First-principles data

Task: estimate the HSE06 on r2SCAN geometries result for an In atom (bonded to 5 O; to 6 O without the defect; 2.51 Å from the defect) at interstitial H (charge -1; as a hydroxyl; nearest metals In at 2.5 Å, Zn at 2.7 Å, In at 2.8 Å, In at 2.8 Å and In at 3.1 Å) in amorphous multicomponent oxide with In, Ga and Zn cations in a mole ratio of 2:1:3 (remark: such values missed their lab check, which had only other elements; a learned potential made the glass; it may ionize in a larger cell; metals trap two of the electrons, and in HSE06 such forms are almost never as stable as charge +1; includes a lasting rearrangement of the glass).
Answer: quadrupole coupling C_Q of ¹¹⁵In 377 MHz

Task: estimate the r2SCAN+rVV10 on rev-vdW-DF2 geometries result for an ordered monolayer of the phosphonic acid C12H27O3P (R-PO(OH)2 → RPO3* + H2, R = dodecyl) on adsorbate-free W(110) surface (4.04 molecules per nm², 2 per cell) (remark: this kind of calculation missed its lab check; such changes were mostly too negative).
Answer: change in work function on coating -1.77 eV

Task: estimate the LAK on r2SCAN geometries result for an In atom (bonded to 6 O at 2.04 to 2.34 Å) in amorphous multicomponent oxide with In, Ga and Zn cations in a mole ratio of 2:1:1 (defect-free, quenched sample 4) (remark: such values missed their lab check, which had only other elements; a learned potential made the glass; the sign means little, as η is near 1).
Answer: quadrupole coupling C_Q of ¹¹⁵In 154 MHz

Q: What does ωB97M-V//ωB97X-D3(BJ) give for the gas-phase dissociative electron attachment e⁻ + AlH(OMe) → Al(OMe) + H⁻ (remark: not checked against measurements)?
A: The thermochemical threshold energy at 0 K is 0.52 eV.

Task: estimate the rev-vdW-DF2 result for substitutional Cl at the Mo site 1.5 Å below the Si-terminated Mo3Si(110) surface (Cl relaxes off the site) (remark: this method missed its lab check on pure metals; metastable, as the impurity lies lower away from the site).
Answer: substitution energy (Cl taken from gaseous HCl minus ½ H2, Mo returned to solid Mo) 2.04 eV and segregation energy (from the like site 4.1 Å deep, negative if this site is favored) -2.05 eV

Task: estimate the r2SCAN-D4/SMD//B3LYP-D4 result for the reaction in water in which HF, acting with H3PO4, cleaves the Si–O bond of a Si(OH)2F-OSi(OH)3 cluster used to model SiO2 (3 further explicit waters, etchant at 1 mol/L, its parts already together, associative path) (remark: this method missed its lab check; the change with temperature is unreliable).
Answer: log10 of the Eyring rate per bond in s⁻¹ (80 °C, 1 mol/L of preassociated etchant) 6.2 and log10 of the Eyring rate per bond in s⁻¹ (160 °C, 1 mol/L of preassociated etchant) 5.1

Q: What does HSE06 on r2SCAN geometries give for a Zn atom (bonded to 4 O; 3.59 Å from the defect) at an O vacancy (charge +2; the missing O was bonded to 4 Zn; nearest metals Zn at 2.4 Å, Zn at 2.5 Å, Zn at 2.6 Å, Zn at 2.6 Å and Zn at 3.3 Å) in amorphous indium zinc oxide with an atomic In:Zn ratio of 1:3 (remark: such values missed their lab check; a learned potential made the glass; includes a lasting rearrangement of the glass)?
A: The quadrupole coupling C_Q of ⁶⁷Zn is -28.0 MHz.

Q: What does RPBE-D3//r2SCAN+rVV10 give for N2O adsorbed on α-cristobalite SiO2(101) with 4.9 Si-CH3 per nm² (coverage 0.61 per nm², reacted: CH3N2O (with CH3 from the surface, on Si)) (remark: not checked against measurements; other products may be lower)?
A: The reactive adsorption energy from the gas (negative if exothermic) is -0.19 eV.

Task: estimate the LAK on r2SCAN geometries result for an O atom (bonded to 2 Ga and 1 Zn; to 1 In, 2 Ga and 1 Zn without the defect; 3.09 Å from the defect) at an O vacancy (charge +2; the missing O was bonded to 2 Ga and 1 Zn; nearest metals Zn at 1.9 Å, Ga at 2.1 Å, Ga at 2.7 Å, In at 3.6 Å and Ga at 3.8 Å) in amorphous InGaZnO4 (remark: such values missed their lab check; a learned potential made the glass; includes a lasting rearrangement of the glass; the sign means little, as η is near 1).
Answer: quadrupole coupling C_Q of ¹⁷O 4.35 MHz

Q: What does DFT (r2SCAN) give for Cu3Au-type Al3Lu(111) with one adsorbed oxygen atom per surface cell (120 Å² surface cell) (remark: not checked against measurements)?
A: The fraction of reflected electrons that keep their in-plane wavevector is 0.71 and the fraction of electrons reflected into another band is 0.31.

Task: estimate the hybrid DFT (HSE06) result for platinum incorporated on the germanium sublattice (Pt_{Ge}) in tetragonal GeSi3 (P-4m2) (an ordered alloy) (remark: spin-orbit coupling matters here, and is left out; less sure for a partly filled d or f shell; a charge may not be stable; this method missed its lab check).
Answer: transition level above valence band (0/-1) 0.84 eV and transition level below conduction band (0/-1) 0.08 eV

Task: estimate the a collision-limit estimate on ωB97M(2)//PBE0-D3(BJ) result for the gas-phase reaction TiCl3(iPr-amd) → TiCl3 + iPr-amd (iPr-amd: N,N'-diisopropylacetamidinato) (remark: not checked against measurements).
Answer: log10 of an upper bound on the high-pressure rate constant in s⁻¹ (200 °C) -19.3, log10 of an upper bound on the high-pressure rate constant in s⁻¹ (300 °C) -12.4 and log10 of an upper bound on the high-pressure rate constant in s⁻¹ (400 °C) -7.6

Q: What does HSE06 on r2SCAN geometries give for an O atom (bonded to 2 In and 2 Zn; 3.61 Å from the defect) at interstitial H (charge +1; as a hydroxyl; nearest metals Zn at 2.7 Å, In at 2.7 Å, In at 2.9 Å, Zn at 3.0 Å and In at 3.2 Å) in amorphous indium zinc oxide with an atomic In:Zn ratio of 2:1 (remark: such values missed their lab check; a learned potential made the glass)?
A: The quadrupole coupling C_Q of ¹⁷O is -3.47 MHz.

Q: What does PBE0-D3(BJ)/SMD//B3LYP-D4 give for Nb–O bond cleavage in NbO(OH)2-ONbO(OH)2 (a cluster model of Nb2O5) by H2O2 in aqueous solution with the reagent's O–O bond left intact (3 further explicit waters, etchant at 1 mol/L, a path on which the metal first binds the new group) (remark: this method missed its lab check; the metal has fewer neighbors than in many solids, so may react far more easily than its film; the metal may hold too few waters; ωB97M-V's barriers on metals are below measured ones; forms with a further bridge, which can be much lower, were left out)?
A: The Gibbs energy barrier at 25 °C (largest rise from the reactants or any minimum reached first) is 21.9 kJ/mol and the log10 of the Eyring rate per bond in s⁻¹ (25 °C, 1 mol/L of etchant) is 8.9.

Task: estimate the PBEsol ΔSCF on HSE06 geometries result for a Si atom (bonded to 3 O at 1.60 to 1.61 Å and 1 Cl at 2.02 Å; bonded to the added Cl; 3.8 Å into the amorphous SiO2 from the interface) at an O dangling bond (backed by one Si) with Cl in place of the O (charge 0; 4.0 Å into the amorphous SiO2 from the interface) in a stack of SiO2 on Si(001) (remark: atoms' shifts narrowly missed their lab check; one small model of the interface; the frozen core made Si's shifts 12% too large in test molecules; includes this model's interface dipole).
Answer: core-level Si 2p binding-energy shift (relative to the mean line inside the Si without the defect) 3.74 eV, initial-state part of the Si 2p shift (relative to the mean line inside the Si without the defect) 1.61 eV and final-state (screening) part of the Si 2p shift (relative to the mean line inside the Si without the defect) 2.13 eV

Q: What does CCSD(T)//PBE0-D3(BJ) give for the gas-phase reaction CH3CH2CH3 → C2H5 + CH3?
A: The reaction enthalpy at 298 K is 369.1 kJ/mol.

Q: What does HSE06 ΔSCF give for an In atom (bonded to 2 O at 2.15 to 2.18 Å and 1 Al at 2.68 Å; 1.3 Å from the defect's centre; 1.1 Å into the amorphous Al2O3 from the interface) at an O vacancy (charge 0; 2.0 Å into the amorphous Al2O3 from the interface) in a stack of amorphous Al2O3 on amorphous InGaZnO4 (remark: atoms' shifts narrowly missed their lab check; one small model of the interface; includes a wider rearrangement of the stack; not converged with the cell's size)?
A: The core-level In 3d binding-energy shift (relative to the same atom without the defect) is 0.04 eV.

Q: What does ωB97M-V//r2SCAN+rVV10 give for the reaction [I]* + HfCl4 → Cl* + [I]HfCl3* at a full inhibitor layer of iodoethane (bound by EtI → C2H5* + I*; 1.7 per nm²), less one molecule per cell, on amorphous HfO2 with 6.7×10¹⁴ OH/cm² (1.19 nm² cell) (remark: not checked against measurements; one patch of a glass that a learned potential made)?
A: The transition-state energy (relative to the separated reactants) is -0.39 eV, the activation barrier (from the adsorbed state) is 2.27 eV and the reaction energy (from the separated reactants to the separated products) is 0.19 eV.

Task: estimate the DFT (r2SCAN) result for an O atom (bonded to 3 In and 1 Zn; 3.04 Å from the defect) at interstitial H (charge -1; as H on metal; nearest metals In at 1.7 Å, In at 2.2 Å, Zn at 2.3 Å, Zn at 3.4 Å and In at 3.5 Å) in amorphous multicomponent oxide with In, Ga and Zn cations in a mole ratio of 10:1:1 (remark: not checked against measurements; a learned potential made the glass; usually not the lowest form at this charge; includes a lasting rearrangement of the glass; without the cell's charged background, about 0.2 eV higher per unit of positive charge; with the core hole its sign may differ).
Answer: initial-state O 1s binding-energy shift (relative to its element's mean in the defect-free film) 0.75 eV and initial-state O 1s binding-energy shift (relative to the same atom without the defect) 0.22 eV

Task: estimate the HISS result for Sb on Si's site next to a vacancy of Ge in zinc-blende SiGe (F-43m) (an ordered alloy, net spin 0 μB at charge -1 and 1 μB at charge -2) (remark: it has rearranged away from the named sites; the same atoms are lower as another defect).
Answer: mass-weighted displacement ΔQ between the charge states (-1/-2) 9.54 amu^½ Å and largest displacement of an atom between the charge states (-1/-2) 0.67 Å

Q: What does r2SCAN-D4//ωB97X-D3(BJ) give for the gas-phase dissociative electron attachment e⁻ + Ta(NtBu)(NH2) → Ta(NH2) + NtBu⁻ (remark: not checked against measurements)?
A: The thermochemical threshold energy at 0 K is 5.47 eV.

Q: What does ωB97X-D3(BJ) give for the gas-phase reaction MoOF4 + Si(OH)(NH2)3 → MoO(OSi(NH2)3)F3 + HF (second reactant: a molecular model of a silanol on nitride; surface modeled: silicon nitride)?
A: The Mo-F distance (reacting bond in the first reactant) is 1.84 Å, the Mo-F Mayer bond order (reacting bond in the first reactant) is 0.90, the Hirshfeld charge on the Mo in the first reactant is 1.13 e, the H-O distance (reacting bond in the second reactant) is 0.96 Å and the H-O Mayer bond order (reacting bond in the second reactant) is 0.94.

Task: estimate the ωB97M-V//ωB97X-D3(BJ) result for the gas-phase dissociative ionization e⁻ + NFBr → NF⁺ + Br + 2 e⁻ (remark: not checked against measurements).
Answer: thermochemical threshold energy at 0 K 13.61 eV

Task: estimate the rev-vdW-DF2 on r2SCAN+rVV10 geometries result for one CO molecule in porous OSG (SiCOH) network of composition Si27C18O45H54 with three Si atoms for every two methyl groups (at one cell's lowest site, centred 2.81 Å from the nearest atom of the undisturbed glass, closest contact C to H 2.84 Å) (remark: not checked against measurements; the glass is a bond-switching model).
Answer: solution energy (from the free gas, negative if bound) -0.22 eV

Q: What does DFT (r2SCAN) give for Co at the bcc Nb Σ5 (210)[001] symmetric tilt GB (one solute atom per 0.98 nm²) (remark: only its sign was checked against measurements; the two sides sheared, so it depends on the coverage)?
A: The Rice-Wang change in the work of separation per solute atom (negative if embrittling) (solute at its most stable site on either fracture surface) is 0.54 eV and the change in the work of separation per area (solute at its most stable site on either fracture surface) is 0.09 J/m².

Q: What does DFT (r2SCAN) give for orthorhombic In2PtCa (Cmcm) (r2SCAN structure, axes a < c < b)?
A: The ballistic conductance per area (across the (001) plane) is 0.560 ×10¹⁵ S/m², the ballistic conductance per area (across the (100) plane) is 0.497 ×10¹⁵ S/m², the ballistic conductance per area (across the (010) plane) is 0.360 ×10¹⁵ S/m², the ballistic conductance per area (across the (110) plane) is 0.482 ×10¹⁵ S/m², the ballistic conductance per area (across the (101) plane) is 0.504 ×10¹⁵ S/m² and the ballistic conductance per area (across the (011) plane) is 0.522 ×10¹⁵ S/m².

Q: What does rev-vdW-DF2 give for CH3CH2O adsorbed on Ru(0001) precovered with 1.9 (Cp) per nm² (1.59 nm² cell)?
A: The shortest bond from adsorbate O to surface Ru is 2.17 Å, the longest C-H bond length within the adsorbate is 1.11 Å, the C-C bond length within the adsorbate is 1.52 Å and the C-O bond length within the adsorbate is 1.43 Å.

Task: estimate the DFT (PBEsol) result for hexagonal AlN (P6_3mc) (wurtzite structure, in biaxial tension in (10-10), equal strains in the plane, free along its normal).
Answer: mean in-plane true stress (at 12% biaxial strain) 34.1 GPa, mean in-plane true stress (at 14% biaxial strain) 36.7 GPa, mean in-plane true stress (at 16% biaxial strain) 38.0 GPa and mean in-plane true stress (at 18% biaxial strain) 37.9 GPa

Task: estimate the PBEsol ΔSCF on r2SCAN geometries result for an arsenic interstitial (As_{i}) in CuAu-I ordered GaInAs2 (In and Ga in alternate (001) planes (the real alloy is mostly random), charge +1, atom: As with 1 Ga at 2.33 Å and 2 As at 2.44 Å, part of the defect) (remark: such values missed their lab check; one k-point can split like atoms by about 0.3 eV).
Answer: core-level As 3d binding-energy shift (relative to the perfect crystal) 0.55 eV

Task: estimate the PBEsol + dilute-defect thermodynamics with r2SCAN vibrations result for an aluminum interstitial (Al_{i}) in hexagonal Al3Zr4 (P6/mmm) (Al-Al dumbbell on Al's site, oriented about ⟨112⟩) (remark: not checked against measurements).
Answer: log10 of the equilibrium concentration per lattice site at 400 °C (stoichiometric crystal) -28.8, log10 of the equilibrium concentration per lattice site at 400 °C (0.2 at.% excess Al) -24.9 and log10 of the equilibrium concentration per lattice site at 400 °C (0.2 at.% excess Zr) -32.8

Q: What does hybrid DFT (HSE06) give for monoclinic (P21/c) Hf0.5Zr0.5O2 with Y on 12.5% of the cation sites and Ta on 12.5% of the cation sites (stress-free, one quasi-random Hf12Zr12Y4Ta4O64 cell) (remark: not checked against measurements)?
A: The theoretical band gap (counting any defect levels) is 5.0 eV.

Q: What does DFT (PBEsol) give for nickel incorporated on the aluminum sublattice (Ni_{Al}) in theta-Al2Cu (I4/mcm) (remark: it may have changed its form; not checked against measurements)?
A: The change in formation energy at -2% biaxial strain in the (001) plane is -87 meV.